Calculated properties

The reaction O-H* + Ru(tmm)(CO)3 → O-Ru(CO)3(tmm·H)* (Ru(tmm)(CO)3 = tricarbonyl(trimethylenemethane)ruthenium) at a full inhibitor layer of octylphosphonic acid (bound by OctPO3H2 + OH* → PC8H18O3* + H2O; 0.7 per nm²) on methylated amorphous SiO<sub>2</sub> with 2.8 Si-CH<sub>3</sub>/nm² and 1.4 OH/nm² (model of SiOCH) (1.45 nm² cell) was studied in ωB97M-V//r2SCAN+rVV10 (remark: not checked against measurements; one patch of a glass that a learned potential made; the slab may have a lower form), where its transition-state energy referenced to the reactants at infinite separation equals 1.98 eV, its reaction barrier from the adsorbed state equals 2.67 eV, its ΔE<sub>TS</sub> = E<sub>TS</sub>(with inhibitor) − E<sub>TS</sub>(without inhibitor), best site on each surface equals 1.35 eV and its reaction energy with the products still adsorbed, referenced to the separated reactants equals 0.76 eV.